Simulation summary

Within r2SCAN+rVV10, tetragonal AgAlCuGaS4 in I-4, #82 is found to have a shear modulus of 27 GPa and a Young's modulus E of 74 GPa. rhombohedral Al3Cu3Zn2 in R-3m, #166 was studied in r²SCAN, where its average volume per atom equals 14.9 A^3/atom. HgBe2Se3 in Cc was studied in r2SCAN+rVV10, where its average volume per atom equals 20.3 A^3/atom. trigonal AuCsO4Y2 in P-3m1, #164 was studied in r²SCAN, where its E_f equals -2.67 eV/atom.